rVV10 run on tetradymite-type Sb2SeTe2 [R-3m], at 2 GPa finished: lowest optical phonon at the zone centre (negative if imaginary) = 47.95 cm⁻¹
DFT-PBEsol run on rhombohedral bismuth finished: lattice constant a = 4.528 Å, lattice constant c = 11.63 Å, density = 10.08 g/cm³, mean distance to the nearest neighbour = 3.080 Å; vs experiment: a = 4.546, c = 11.862 Å (rhombohedral, 298 K), density = 9.78 g/cm³ (rhombohedral, 293 K)
DFT-PBEsol run on ordered LiZnAs₀.₅P₀.₅ [Cm] finished: formation energy = -0.5 eV/atom
DFT-r2SCAN run on ordered YSc₀.₅In₀.₅N₂ [P4/mmm], under biaxial strain of -1% in the (001) plane finished: strain normal to the (001) plane = 0.608 %
DFT-HSE06 run on RhYSi [P4/nmm] finished: elastic constant C33 = 114.6 GPa, elastic constant C44 = 70.01 GPa, Poisson's ratio (Hill average) = 0.226, longitudinal speed of sound in a polycrystal = 5.563 km/s, transverse speed of sound in a polycrystal = 3.309 km/s, elastic Debye temperature = 410.5 K
DFT-r2SCAN run on ZnAg₂GeSe₃S [Cm] finished: formation energy = -0.4 eV/atom
HSE12s+SOC run on Mg4PdTl [I422] finished: volume = 21 Å³/atom
SevenNet-l3i5 (machine-learned potential) run on Zr₂Hf [P6/mmm], (0001) plane strained biaxially by -1.5%, remaining dimensions unchanged finished: lowest optical phonon at the zone centre (negative if imaginary) = 20.42 cm⁻¹
DFT-PBEsol run on NbHfAl [Imma] finished: lowest optical phonon at the zone centre (negative if imaginary) = -65.98 cm⁻¹
DFT-r2SCAN run on LaY4Cd [P4/mmm] (remark: doubtful) finished: resistivity from phonons at 300 K (in the basal plane) = 118.3 μΩ cm, resistivity from phonons at 300 K (along c) = 228.3 μΩ cm, electron-phonon coupling constant λ = 0.939, electrons' mean free path at 300 K = 1.494 nm
PET-OMat-S+D3(BJ) (machine-learned potential) run on GaAl3AsSb3 [R3m], +1.5% uniaxial strain along [1-100] (remark: without LO-TO splitting) finished: highest zone-center phonon frequency = 359 cm-1
PBEsol+U run on Ni₂AlCu₃O₆ [C2/m] (remark: doubtful: it includes the strain energy of another functional's geometry) finished: energy of mixing from CuNiO2 and CuAlO2 in the R-3m structure = -9.658 meV/atom